Relaxed structures from a DFT study of Cd on Si's site at the 90° Shockley partial in Si (Fd-3m)

They can include metastable forms and reference structures, such as a clean host or a free molecule. Learned potentials proposed many of the starting structures, and made any amorphous part.

The defect in the dipole's cell (CdSi575), relaxed in r2SCAN:
576
Lattice="18.8433 -18.9121 -0.0004 21.0148 18.9121 -0.0003 0 0 15.3992" pbc="T T T"
Si 16.448 -12.988 0.045
Si 23.08 -12.995 0.044
Si 18.665 -12.203 0.038
Si 25.254 -12.164 0.037
Si 11.929 -9.837 0.033
Si 14.17 -9.04 -0.001
Si 9.705 -5.78 0.046
Si 26.256 9.062 0.001
Si 28.494 9.867 0.033
Si 15.154 12.17 0.017
Si 21.748 12.213 0.032
Si 17.324 13.01 0.027
Si 23.964 13 0.044
Si 21.002 -16.152 0.098
Si 16.543 -15.349 0.086
Si 7.473 -6.647 0.05
Si 9.695 -3.366 0.066
Si 31.761 -2.859 0.098
Si 5.06 -2.746 0.104
Si 37.878 -0.396 0.147
Si 35.34 2.766 0.096
Si 8.648 2.894 0.127
Si 30.708 3.427 0.096
Si 4.336 3.566 0.099
Si 30.707 5.832 0.061
Si 32.946 6.678 0.051
Si 17.209 15.366 0.072
Si 23.863 15.36 0.085
Si 19.392 16.164 0.08
Si 2.47 0.403 0.184
Si 35.584 0.398 0.185
Si 4.73 -0.391 0.257
Si 9.093 0.617 0.531
Si 31.279 -0.597 0.605
Si 11.365 0.627 1.422
Si 29.03 -0.624 1.511
Si 15.753 -0.395 1.691
Si 24.659 0.408 1.737
Si 26.42 -3.601 1.822
Si 13.151 -3.468 1.823
Si 19.9 -3.542 1.832
Si 28.63 -2.915 1.806
Si 15.453 -2.739 1.819
Si 22.135 -2.738 1.826
Si 22.406 -0.388 1.775
Si 18.018 0.393 1.755
Si 18.294 2.742 1.814
Si 24.971 2.754 1.835
Si 11.779 2.908 1.783
Si 20.53 3.549 1.829
Si 13.995 3.592 1.802
Si 14.055 5.93 1.841
Si 15.293 -9.833 1.928
Si 21.943 -9.848 1.918
Si 28.52 -9.804 1.867
Si 17.525 -9.052 1.917
Si 24.139 -9.045 1.909
Si 30.738 -6.799 1.866
Si 17.559 -6.69 1.876
Si 24.159 -6.702 1.871
Si 19.791 -5.901 1.87
Si 26.364 -5.937 1.851
Si 13.086 -5.848 1.878
Si 27.268 3.497 1.851
Si 20.635 5.909 1.865
Si 27.336 5.877 1.893
Si 16.261 6.701 1.861
Si 22.868 6.7 1.878
Si 9.687 6.792 1.86
Si 16.279 9.045 1.897
Si 22.898 9.064 1.915
Si 11.905 9.799 1.867
Si 18.474 9.856 1.909
Si 25.129 9.85 1.93
Si 18.431 12.213 1.946
Si 17.685 -16.141 2.014
Si 19.884 -15.351 2.013
Si 13.088 -13.007 1.98
Si 19.781 -12.995 1.968
Si 15.316 -12.204 1.965
Si 21.98 -12.202 1.962
Si 10.813 -9.014 1.96
Si 10.827 -6.611 1.96
Si 32.911 -5.977 1.95
Si 6.315 -5.88 1.979
Si 32.845 -3.641 2.007
Si 6.241 -3.51 2.015
Si 34.975 -2.754 2.02
Si 8.464 -2.646 2.026
Si 31.953 2.673 2.037
Si 5.437 2.768 2.034
Si 34.174 3.533 2.015
Si 7.567 3.657 2.039
Si 7.508 5.988 1.967
Si 29.59 6.654 1.973
Si 29.606 9.054 1.965
Si 25.104 12.221 1.963
Si 20.63 13.006 1.96
Si 20.518 15.363 2
Si 22.718 16.153 2.013
Si 1.381 -0.401 2.089
Si 38.971 0.406 2.072
Si 34.599 -0.406 2.182
Si 5.806 0.423 2.201
Si 8.086 -0.31 2.389
Si 32.327 0.337 2.425
Si 12.381 -0.303 3.418
Si 28.036 0.318 3.486
Si 25.748 -0.398 3.629
Si 14.678 0.405 3.593
Si 29.647 -3.755 3.748
Si 25.421 -2.743 3.737
Si 12.027 -2.643 3.74
Si 19.087 -0.399 3.694
Si 21.34 0.41 3.706
Si 15.004 2.747 3.719
Si 17.228 3.534 3.743
Si 10.775 3.754 3.734
Si 18.638 -9.84 3.847
Si 25.225 -9.829 3.838
Si 27.422 -9.056 3.793
Si 14.169 -9.041 3.849
Si 20.852 -9.049 3.838
Si 14.198 -6.661 3.808
Si 20.884 -6.691 3.799
Si 27.424 -6.737 3.778
Si 29.643 -6.06 3.777
Si 16.453 -5.899 3.796
Si 23.098 -5.89 3.791
Si 16.554 -3.536 3.751
Si 23.2 -3.533 3.755
Si 18.815 -2.75 3.753
Si 28.399 2.664 3.762
Si 21.612 2.762 3.756
Si 23.873 3.552 3.766
Si 17.33 5.889 3.779
Si 23.971 5.915 3.803
Si 10.781 6.058 3.772
Si 13.001 6.733 3.771
Si 19.542 6.698 3.794
Si 26.224 6.685 3.821
Si 13.003 9.052 3.791
Si 19.571 9.057 3.829
Si 15.198 9.833 3.826
Si 21.786 9.851 3.843
Si 21.005 -16.151 3.944
Si 16.554 -15.344 3.934
Si 16.455 -12.984 3.894
Si 23.082 -12.993 3.892
Si 18.67 -12.2 3.888
Si 25.255 -12.162 3.886
Si 11.929 -9.839 3.882
Si 7.471 -6.642 3.902
Si 9.704 -5.779 3.896
Si 9.694 -3.365 3.916
Si 35.357 2.764 3.948
Si 30.728 3.393 3.928
Si 4.338 3.567 3.947
Si 30.717 5.81 3.902
Si 32.949 6.675 3.9
Si 26.253 9.066 3.855
Si 28.49 9.875 3.886
Si 15.166 12.168 3.867
Si 21.75 12.212 3.878
Si 17.339 13.002 3.881
Si 23.965 13 3.892
Si 17.238 15.355 3.932
Si 23.864 15.36 3.931
Si 19.414 16.163 3.938
Si 31.773 -2.887 3.955
Si 5.061 -2.746 3.95
Si 37.94 -0.391 4.024
Si 2.474 0.404 4.016
Si 8.648 2.895 3.976
Si 4.732 -0.391 4.095
Si 35.684 0.406 4.076
Si 31.33 -0.613 4.392
Si 9.089 0.617 4.382
Si 29.075 -0.621 5.323
Si 11.361 0.626 5.272
Si 15.754 -0.394 5.546
Si 28.648 -2.905 5.649
Si 22.426 -0.386 5.622
Si 18.02 0.395 5.616
Si 24.689 0.406 5.579
Si 11.778 2.906 5.633
Si 28.52 -9.804 5.715
Si 30.739 -6.794 5.71
Si 17.56 -6.688 5.725
Si 24.165 -6.696 5.719
Si 19.793 -5.899 5.719
Si 26.37 -5.929 5.698
Si 13.086 -5.847 5.728
Si 26.434 -3.591 5.665
Si 13.151 -3.468 5.674
Si 19.903 -3.54 5.681
Si 15.454 -2.738 5.671
Si 22.138 -2.735 5.675
Si 18.292 2.744 5.669
Si 24.981 2.753 5.684
Si 20.529 3.55 5.686
Si 27.28 3.488 5.695
Si 13.993 3.591 5.652
Si 14.055 5.929 5.691
Si 20.633 5.91 5.719
Si 27.342 5.87 5.74
Si 16.264 6.692 5.707
Si 22.866 6.701 5.734
Si 9.685 6.792 5.709
Si 16.287 9.033 5.739
Si 11.904 9.802 5.713
Si 13.093 -13.007 5.828
Si 19.788 -12.989 5.817
Si 15.32 -12.202 5.814
Si 21.985 -12.197 5.811
Si 15.295 -9.831 5.777
Si 21.947 -9.844 5.767
Si 17.527 -9.05 5.766
Si 10.814 -9.013 5.808
Si 24.143 -9.04 5.758
Si 10.827 -6.61 5.809
Si 32.919 -5.989 5.8
Si 6.312 -5.877 5.831
Si 7.506 5.988 5.817
Si 29.596 6.648 5.811
Si 22.896 9.066 5.768
Si 29.608 9.05 5.808
Si 18.479 9.85 5.759
Si 25.127 9.852 5.783
Si 18.442 12.204 5.798
Si 25.101 12.223 5.816
Si 20.639 13 5.81
Si 17.7 -16.136 5.863
Si 19.895 -15.345 5.862
Si 32.862 -3.657 5.859
Si 6.237 -3.507 5.867
Si 34.989 -2.759 5.867
Si 8.461 -2.645 5.877
Si 1.426 -0.398 5.94
Si 39.047 0.419 5.922
Si 31.965 2.66 5.879
Si 5.434 2.768 5.884
Si 34.184 3.532 5.862
Si 7.565 3.656 5.888
Si 20.534 15.356 5.852
Si 22.73 16.152 5.864
Si 34.629 -0.409 6.029
Si 5.793 0.421 6.053
Si 8.077 -0.309 6.239
Si 32.347 0.318 6.231
Si 12.377 -0.303 7.268
Si 28.084 0.313 7.33
Si 14.673 0.406 7.443
Si 19.105 -0.399 7.548
Si 25.785 -0.4 7.472
Si 27.422 -9.055 7.642
Si 20.887 -6.688 7.647
Si 27.427 -6.735 7.625
Si 29.646 -6.057 7.624
Si 16.457 -5.896 7.646
Si 23.1 -5.887 7.639
Si 29.659 -3.75 7.593
Si 16.558 -3.534 7.602
Si 23.207 -3.53 7.601
Si 18.822 -2.748 7.604
Si 25.429 -2.742 7.581
Si 12.025 -2.643 7.59
Si 21.37 0.407 7.562
Si 15.001 2.748 7.569
Si 28.416 2.663 7.609
Si 21.621 2.76 7.608
Si 17.224 3.539 7.596
Si 23.884 3.545 7.618
Si 10.773 3.753 7.583
Si 17.326 5.895 7.634
Si 10.779 6.056 7.621
Si 12.998 6.733 7.62
Si 19.54 6.7 7.647
Si 13.001 9.053 7.64
Si 16.463 -12.977 7.743
Si 23.081 -12.993 7.743
Si 18.676 -12.195 7.736
Si 25.254 -12.162 7.736
Si 11.933 -9.835 7.73
Si 18.641 -9.835 7.696
Si 25.225 -9.829 7.687
Si 14.173 -9.038 7.698
Si 20.855 -9.046 7.687
Si 14.201 -6.658 7.657
Si 7.471 -6.644 7.75
Si 9.703 -5.779 7.745
Si 30.722 5.821 7.742
Si 23.977 5.91 7.654
Si 26.23 6.678 7.67
Si 32.956 6.681 7.747
Si 19.569 9.059 7.684
Si 26.256 9.061 7.704
Si 15.205 9.809 7.667
Si 21.784 9.853 7.697
Si 28.492 9.871 7.732
Si 15.181 12.134 7.702
Si 21.749 12.213 7.735
Si 17.344 12.993 7.727
Si 23.964 13.002 7.746
Si 21.003 -16.151 7.798
Si 16.566 -15.336 7.781
Si 9.693 -3.364 7.766
Si 31.793 -2.897 7.797
Si 5.06 -2.744 7.806
Si 37.994 -0.39 7.845
Si 35.375 2.772 7.791
Si 8.646 2.894 7.826
Si 30.739 3.412 7.759
Si 4.337 3.567 7.799
Si 17.247 15.346 7.777
Si 23.863 15.362 7.787
Si 19.422 16.159 7.781
Si 2.471 0.404 7.888
Si 35.769 0.423 7.878
Si 4.73 -0.39 7.958
Si 31.386 -0.615 8.225
Si 9.086 0.616 8.231
Si 11.359 0.627 9.122
Si 29.137 -0.636 9.168
Si 15.752 -0.394 9.392
Si 24.751 0.396 9.444
Si 26.368 -5.934 9.545
Si 26.437 -3.595 9.507
Si 13.151 -3.468 9.523
Si 19.912 -3.537 9.532
Si 28.65 -2.911 9.497
Si 15.453 -2.738 9.52
Si 22.152 -2.734 9.527
Si 22.465 -0.389 9.483
Si 18.017 0.396 9.458
Si 18.293 2.745 9.517
Si 24.998 2.748 9.538
Si 11.776 2.907 9.483
Si 27.298 3.479 9.547
Si 13.992 3.593 9.502
Si 20.529 3.551 9.533
Si 14.053 5.931 9.541
Si 15.304 -9.819 9.627
Si 21.945 -9.846 9.617
Si 28.517 -9.807 9.564
Si 17.534 -9.043 9.616
Si 24.141 -9.043 9.607
Si 30.733 -6.794 9.562
Si 17.567 -6.682 9.576
Si 24.164 -6.699 9.567
Si 32.932 -6.033 9.625
Si 19.8 -5.895 9.569
Si 13.087 -5.847 9.578
Si 20.634 5.91 9.568
Si 27.35 5.864 9.59
Si 16.259 6.701 9.564
Si 22.867 6.701 9.581
Si 9.684 6.79 9.558
Si 16.279 9.045 9.602
Si 22.898 9.065 9.617
Si 11.9 9.803 9.563
Si 18.474 9.854 9.613
Si 25.129 9.851 9.631
Si 17.689 -16.139 9.718
Si 19.887 -15.349 9.716
Si 13.112 -12.982 9.676
Si 19.784 -12.993 9.669
Si 15.334 -12.186 9.662
Si 21.981 -12.201 9.662
Si 10.816 -9.012 9.656
Si 10.827 -6.609 9.658
Si 6.314 -5.88 9.681
Si 32.88 -3.72 9.675
Si 6.239 -3.509 9.718
Si 34.985 -2.764 9.699
Si 8.462 -2.645 9.728
Si 32.004 2.711 9.69
Si 5.434 2.767 9.735
Si 34.208 3.567 9.703
Si 7.565 3.656 9.739
Si 7.505 5.986 9.667
Si 29.6 6.65 9.656
Si 29.61 9.051 9.656
Si 18.434 12.209 9.655
Si 25.103 12.222 9.666
Si 20.632 13.005 9.665
Si 20.524 15.362 9.709
Si 22.722 16.154 9.72
Si 1.396 -0.398 9.809
Si 34.732 -0.397 9.798
Si 38.999 0.41 9.802
Si 5.799 0.421 9.907
Si 32.546 0.414 9.918
Si 8.081 -0.31 10.091
Si 12.377 -0.303 11.117
Si 28.212 0.299 11.224
Si 14.673 0.406 11.291
Si 29.623 -3.787 11.444
Si 25.449 -2.756 11.438
Si 12.026 -2.643 11.44
Si 19.098 -0.398 11.388
Si 25.854 -0.422 11.35
Si 21.359 0.408 11.395
Si 15.001 2.748 11.418
Si 17.224 3.538 11.444
Si 10.773 3.755 11.434
Si 18.639 -9.839 11.547
Si 25.214 -9.842 11.537
Si 27.408 -9.075 11.491
Si 14.174 -9.035 11.548
Si 20.855 -9.049 11.538
Si 27.402 -6.762 11.474
Si 14.202 -6.657 11.507
Si 20.889 -6.69 11.498
Si 29.61 -6.083 11.475
Si 16.457 -5.895 11.495
Si 23.105 -5.89 11.49
Si 16.558 -3.534 11.45
Si 23.217 -3.532 11.454
Si 31.754 -2.994 11.545
Si 18.821 -2.748 11.45
Si 28.445 2.664 11.464
Si 21.621 2.76 11.453
Si 23.884 3.547 11.461
Si 17.326 5.894 11.483
Si 23.977 5.911 11.5
Si 10.779 6.059 11.472
Si 12.998 6.737 11.47
Si 19.54 6.7 11.496
Si 26.231 6.68 11.515
Si 12.999 9.056 11.49
Si 19.569 9.059 11.534
Si 15.195 9.834 11.533
Si 21.784 9.853 11.546
Si 21 -16.154 11.649
Si 16.549 -15.345 11.636
Si 16.454 -12.983 11.595
Si 23.076 -12.999 11.594
Si 18.67 -12.199 11.588
Si 25.248 -12.172 11.586
Si 11.934 -9.829 11.58
Si 7.473 -6.647 11.6
Si 9.705 -5.78 11.596
Si 9.694 -3.365 11.616
Si 35.349 2.769 11.647
Si 30.762 3.417 11.596
Si 4.333 3.562 11.65
Si 30.731 5.826 11.586
Si 32.959 6.689 11.593
Si 26.256 9.062 11.551
Si 28.494 9.868 11.582
Si 15.159 12.168 11.578
Si 21.748 12.213 11.584
Si 17.329 13.007 11.583
Si 23.963 13.001 11.596
Si 17.223 15.363 11.629
Si 23.863 15.361 11.638
Si 19.402 16.166 11.641
Si 5.06 -2.746 11.656
Si 37.915 -0.39 11.739
Si 2.47 0.402 11.739
Si 8.647 2.895 11.676
Si 4.73 -0.391 11.808
Si 35.643 0.407 11.786
Cd 31.295 -0.543 11.874
Si 9.089 0.617 12.082
Si 11.361 0.627 12.972
Si 29.05 -0.642 13.226
Si 15.753 -0.394 13.24
Si 22.44 -0.388 13.31
Si 18.017 0.395 13.305
Si 24.714 0.4 13.262
Si 11.777 2.908 13.332
Si 28.515 -9.806 13.415
Si 30.723 -6.797 13.407
Si 17.563 -6.687 13.425
Si 24.158 -6.707 13.422
Si 19.796 -5.899 13.417
Si 26.363 -5.949 13.4
Si 13.087 -5.847 13.428
Si 26.43 -3.615 13.376
Si 13.152 -3.468 13.372
Si 19.908 -3.54 13.378
Si 28.644 -2.936 13.367
Si 15.454 -2.738 13.368
Si 22.147 -2.736 13.372
Si 18.293 2.744 13.365
Si 24.991 2.749 13.377
Si 27.291 3.488 13.385
Si 13.993 3.594 13.351
Si 20.529 3.55 13.379
Si 14.054 5.931 13.39
Si 20.634 5.91 13.416
Si 27.346 5.869 13.435
Si 16.26 6.7 13.412
Si 22.867 6.702 13.428
Si 9.684 6.791 13.41
Si 11.899 9.8 13.414
Si 13.089 -12.994 13.526
Si 19.781 -12.995 13.519
Si 15.318 -12.198 13.514
Si 21.979 -12.203 13.513
Si 21.942 -9.85 13.468
Si 15.296 -9.828 13.478
Si 10.816 -9.014 13.507
Si 17.528 -9.049 13.466
Si 24.138 -9.049 13.459
Si 10.828 -6.611 13.509
Si 32.893 -5.97 13.503
Si 6.315 -5.881 13.53
Si 32.806 -3.633 13.53
Si 7.505 5.986 13.517
Si 29.601 6.644 13.506
Si 16.279 9.044 13.451
Si 29.611 9.046 13.507
Si 22.898 9.065 13.466
Si 18.473 9.856 13.462
Si 25.129 9.851 13.48
Si 18.431 12.213 13.501
Si 25.103 12.222 13.515
Si 20.63 13.004 13.513
Si 17.686 -16.14 13.569
Si 19.885 -15.35 13.565
Si 6.24 -3.509 13.567
Si 34.937 -2.749 13.552
Si 8.463 -2.646 13.577
Si 38.998 0.412 13.647
Si 31.936 2.749 13.6
Si 5.435 2.767 13.585
Si 34.18 3.548 13.564
Si 7.565 3.656 13.589
Si 20.52 15.36 13.556
Si 22.719 16.153 13.569
Si 1.395 -0.401 13.655
Si 34.449 -0.418 13.676
Si 5.8 0.421 13.756
Si 8.082 -0.31 13.941
Si 32.14 0.453 14.062
Si 12.38 -0.303 14.966
Si 27.984 0.335 15.089
Si 14.675 0.406 15.14
Si 19.096 -0.4 15.235
Si 25.716 -0.411 15.198
Si 21.356 0.408 15.24
Si 27.421 -9.058 15.344
Si 20.881 -6.694 15.349
Si 27.423 -6.739 15.33
Si 29.644 -6.068 15.333
Si 16.455 -5.898 15.345
Si 23.094 -5.895 15.341
Si 29.647 -3.765 15.312
Si 16.557 -3.536 15.299
Si 23.197 -3.539 15.305
Si 18.82 -2.75 15.299
Si 25.419 -2.758 15.287
Si 12.027 -2.643 15.289
Si 15.002 2.748 15.267
Si 28.389 2.678 15.321
Si 21.619 2.76 15.3
Si 17.225 3.537 15.293
Si 23.881 3.547 15.306
Si 10.775 3.755 15.283
Si 17.327 5.894 15.332
Si 23.976 5.912 15.348
Si 10.78 6.058 15.322
Si 12.999 6.735 15.32
Si 19.541 6.7 15.344
Si 12.999 9.054 15.339
Si 18.635 -9.843 15.397
Si 25.224 -9.831 15.388
Si 20.849 -9.053 15.388
Si 14.199 -6.66 15.357
Si 26.23 6.681 15.364
Si 19.569 9.059 15.381
Si 15.193 9.834 15.377
Si 21.784 9.853 15.394
